C₆H₁₈SSi₂ (C2/c), at 6 GPa by HSE06+D3 => calculated band gap E_g 6.20 eV
NiGe (nickel monogermanide) (P4/mmm), on the lattice of NiSi by DFT (PBEsol) => calculated band gap E_g 0.00 eV
CCl₄ (tetrachloromethane) (Fdd2) by v2-sregTM => calculated band gap E_g 4.40 eV
Ni₃Mg (I4/mmm) by TM => calculated band gap E_g 0.00 eV
Hf₂RuPdP₂ (I4̄2d) by evGW0@PBEsol => calculated band gap E_g 0.86 eV
BiInTe₃ (R3m) by r²SCAN+rVV10 => calculated band gap E_g 0.32 eV
Ga4N2PSb (Amm2) by TM => calculated band gap E_g 0.00 eV
Pb₂ZrSnO₆ (Pm), +1.5% biaxial strain in the (001) plane, other dimensions held by DFT (PBEsol) => calculated band gap E_g 2.30 eV